Simulation summary

GGA-PBEsol gives Ba2OsO6 (P-3m1) an atomic volume of 13.9 Å^3/atom. GGA-PBEsol gives rhombohedral InGa₃AsBi₃ (R3m) an atomic volume of 30.9 Å^3/atom. GGA-PBEsol predicts that rhombohedral GeSi₈C (R3m) has an atomic volume of 18.3 Å^3/atom. MACE-MPA-0 (machine-learned potential) gives Ga2Al2Te3SSe2 (P1) an atomic volume of 29.2 Å^3/atom.